DFT results

| compound | case | functional | remark | ω_harm (intensity-weighted mean) [1/cm] |
|---|---|---|---|---|
| (101) surface of α-cristobalite SiO2 with 4.9 Q³ silanols/nm² | band of the bend of OH bonded to Si (mixed with the Si-O stretch of OH bonded to Si; motion of the slab's own bonds; the higher in wavenumber of 2 such; 2 modes per cell) at the reacting site before the step O-SiMe3* + SiCl4 → O-SiCl3* + SiMe3Cl (earlier: SiMe3(NMe2) binds at O-H and loses NMe2 as HNMe2), supercell cross-section 1.6 nm² | rev-vdW-DF2 | such values missed their lab check in r2SCAN+rVV10 | 965 |